First-principles data

| Compound | Space group | Method | Result |
|---|---|---|---|
| tetragonal CrNi2Al | P42/mmc, #131 | SevenNet-0 (machine-learned potential) | maximum zone-centre phonon frequency ω_max of the modelled cell 380.4 cm-1; total-energy difference E − E(ordered Fm-3m) 102.7 meV/atom |
| hexagonal CrWB4 | P6/mmm, #191 | PBEsol+DMFT | highest long-lived on-site d-electron moment in the paramagnetic (PM) phase 1.156 μB; instantaneous d-shell moment (maximum over sites) 2.167 μB; quasiparticle mass enhancement factor m*/mb 2.331 |